Computed values

DFT (PBEsol) run on Sr2BiNbO6 in C2/m, no. 12 (remark: without LO-TO splitting) finished: top zone-centre optical mode = 731 1/cm
MACE-MPA-0 (machine-learned potential) run on ordered ZnIn0.5Al1.5O4 in Cm, no. 8 (remark: without LO-TO splitting) finished: top zone-centre optical mode = 669 1/cm
PET-OMat-S (machine-learned potential) run on MgCu2SiS4 in I-42m, no. 121 (remark: without LO-TO splitting) finished: top zone-centre optical mode = 486 1/cm
r2SCAN meta-GGA run on Cu2ZnSiSe2Te2 in C2, no. 5 (remark: without LO-TO splitting) finished: top zone-centre optical mode = 379 1/cm
DFT (PBEsol) run on Na2Li4UO6 in P-3m1 (remark: without LO-TO splitting) finished: top zone-centre optical mode = 742 1/cm
PET-OMat-S (machine-learned potential) run on Ca2Pt6Si in C2/m, no. 12 (remark: without LO-TO splitting) finished: top zone-centre optical mode = 402 1/cm
Stillinger-Weber (force field) run on Cd3Zn3Se5Te in P3m1 (remark: without LO-TO splitting) finished: top zone-centre optical mode = 316 1/cm
DFT-LDA run on CrIr7 in Fm-3m, no. 225 (remark: without LO-TO splitting) finished: top zone-centre optical mode = 217 1/cm